{"compound": "In6Ga2PNAs6", "space_group": "P1", "method": "DFT (r2SCAN)", "excess enthalpy over a mechanical mixture of Cm In3GaNAs3 and Cm In3GaPAs3 [meV/atom]": 6.642}